We ran r²SCAN on inverse perovskite Ca₃SnN and found that its formation energy per atom is -0.95 eV per atom.
When ordered Ti₂Ga₀.₅Al₀.₅ (C2/m) is calculated with r²SCAN, the formation energy per atom is -0.35 eV per atom.
We ran r²SCAN on Ba₃RhIn₂ (C2/c) and found that its formation energy per atom is -0.44 eV per atom.
We ran r2SCAN+rVV10 on C6H12MnN8O4 (P-1) and found that its formation energy per atom is -0.23 eV per atom.
We ran r2SCAN+rVV10 on KBa₄Sb₃O (I4/mcm) and found that its formation energy per atom is -1.58 eV per atom.
We ran r²SCAN on Ra(BF4)2 (C2/m) and found that its formation energy per atom is -3.49 eV per atom.
We ran r²SCAN on Ca₃La₂Pt₄ (P2₁/c) and found that its formation energy per atom is -1.08 eV per atom.
When neodymium cuprate (Nd₂CuO₄) (Cmce) is calculated with r²SCAN, the formation energy per atom is -2.78 eV per atom.
When YPd₄Cu₃ (P4/mmm) is calculated with r²SCAN, the formation energy per atom is -0.41 eV per atom.
When AuMo6Se6 (C2/m) is calculated with r2SCAN+rVV10, the formation energy per atom is -0.41 eV per atom.
We ran r²SCAN on Hf4C2Sb (Cmcm) and found that its formation energy per atom is -0.80 eV per atom.
We ran r²SCAN on Eu₂Pt₂In (C2/c) and found that its formation energy per atom is -1.00 eV per atom.